Calculated properties

compound	symmetry	case	theory	remark	electron work function [eV]
As₂Ir₂Sr	I4/mmm, No. 139	(100)-oriented surface, 6.1 Å film	DFT-HSE06	-	4.25
N₂W	P6₄22, No. 181	(112̄0)-oriented surface, 12.6 Å film	DFT-r2SCAN	-	5.31
Pd8SbTe2	-	(100) film, about 7 Å thick (on the ordered crystal's own axes), with Se for the outermost Te	DFT-PBEsol	-	4.71
BiNiSn₆	C2/m, No. 12	(110)-oriented surface, 3.4 Å film	DFT-PBEsol	doubtful	4.51
Cl₂CoS₂	C2/m, No. 12	(001)-oriented surface, 20.9 Å film	DFT (LDA)	-	5.67
BaFeN₃	C2/m, No. 12	(010)-oriented surface, 8.9 Å film	DFT-r2SCAN	doubtful: the k-mesh, or the interpolation on it, may be too coarse	2.42
Ni2AgSn	-	(100) film, about 9 Å thick ({0001} on the underlying hexagonal axes)	DFT-PBEsol	-	4.73
Ca₆GaZn	I4/mmm, No. 139	(100)-oriented surface, 10.5 Å film	DFT-HSE06	-	2.95